Computed values

Crystal; Case; Method; Remark; Segregation energy from its most stable site in bulk Mo (negative if bound) [eV]
bicrystal of bcc Mo with interstitial C at the asymmetric Σ33 33.6° boundary (-2 -13 5)∥(-3 -3 2); site ranked 56 of 76 from the most stable by a learned potential, 0.72 solute atoms per nm²; r2SCAN; not checked against measurements; -0.39